Task: estimate the PET-OMat-S (machine-learned potential) result for Ge₂SiN₄ (space group Cc) (applied [010]–[001] shear of +3.38%).
Answer: energy relative to the unstrained cell 3.884 meV/atom and shear stress 3.328 GPa

Q: What does rigid-ion Morse (force field) give for θ-Al₂O₃ (space group C2/m) (biaxially strained by -4.5% in the (001) plane, cell otherwise fixed)?
A: The energy relative to the unstrained cell is 52.57 meV/atom and the mean in-plane stress, positive in tension is -21.72 GPa.

Q: What does PET-OMat-S (machine-learned potential) give for umangite (Cu₃Se₂) (ε_biax = +2.25% in the (001) plane)?
A: The energy relative to the unstrained cell is 4.925 meV/atom and the mean in-plane stress, positive in tension is 1.941 GPa.

Task: estimate the PET-MAD-S 1.6 (machine-learned potential) result for Sr₃ZrHf₂O₉ (space group P4/mmm) (ε_biax = -3% in the (001) plane).
Answer: energy relative to the unstrained cell 34.35 meV/atom and mean in-plane stress, positive in tension -13.96 GPa

Task: estimate the MACE-MPA-0 (machine-learned potential) result for PtPd₄CoSi₃ (space group Pm) (applied [001]–[010] shear of +4.5%).
Answer: energy relative to the unstrained cell 6.340 meV/atom and shear stress 3.053 GPa

Task: estimate the PET-OMAD-S (machine-learned potential) result for β-tin Si (space group I4₁/amd) (-2.4% [110] uniaxial strain).
Answer: energy relative to the unstrained cell 4.725 meV/atom and uniaxial stress, positive in tension -4.207 GPa

Q: What does EAM (force field) give for MoCo9 (space group P-6m2) (+1.6% biaxial strain in the (0001) plane)?
A: The energy relative to the unstrained cell is 5.416 meV/atom and the mean in-plane stress, positive in tension is 4.455 GPa.

Q: What does DFT (PBEsol) give for GeSi₂O₆ (space group C2) (+2.4% uniaxial deformation along [001], cell otherwise fixed)?
A: The energy relative to the unstrained cell is 2.096 meV/atom and the uniaxial stress, positive in tension is 2.241 GPa.

Q: What does DFT (PBE) give for ScInAlN₃ (space group Imm2) (-1.5% uniaxial deformation along [100], cell otherwise fixed)?
A: The energy relative to the unstrained cell is 3.495 meV/atom and the uniaxial stress, positive in tension is -6.558 GPa.

Task: estimate the PET-OMat-S+D3(BJ) (machine-learned potential) result for Cd₂PI (space group R3m) (ε_biax = -0.75% in the (0001) plane).
Answer: energy relative to the unstrained cell 1.040 meV/atom and mean in-plane stress, positive in tension -0.731 GPa

Q: What does rigid-ion Morse (force field) give for ZnSnO₃ (space group C2/m) (+3% uniaxial deformation along [001], cell otherwise fixed)?
A: The energy relative to the unstrained cell is 6.957 meV/atom and the uniaxial stress, positive in tension is 6.050 GPa.

Task: estimate the DFT (r2SCAN) result for Ba2PbSnO6 (space group P4/mmm) (+0.5% biaxial strain in the (001) plane).
Answer: energy relative to the unstrained cell 0.532 meV/atom and mean in-plane stress, positive in tension 1.430 GPa

Q: What does PET-OMAD-S (machine-learned potential) give for Sr₂HfTiO₆ (space group P4/mmm) (biaxially strained by +4.5% in the (110) plane, cell otherwise fixed)?
A: The energy relative to the unstrained cell is 59.16 meV/atom and the mean in-plane stress, positive in tension is 14.72 GPa.

Q: What does DFT (PBEsol) give for Cu8O2SeS (space group F-43m) (-3% biaxial strain in the (001) plane, other dimensions held) (remark: doubtful)?
A: The energy relative to the unstrained cell is 19.32 meV/atom.

Task: estimate the MACE-MPA-0+D3(BJ) (machine-learned potential) result for Sn₄Se₅S₃ (space group Cm) (+3% [001] uniaxial strain).
Answer: energy relative to the unstrained cell 1.669 meV/atom and uniaxial stress, positive in tension 0.722 GPa

Q: What does CHGNet 0.3.0 (machine-learned potential) give for a sheet of ZrSnN₂Cl₂ (biaxial strain ε∥ = -1%)?
A: The energy relative to the unstrained cell is 1.741 meV/atom and the mean in-plane stress, positive in tension is -1.482 N/m.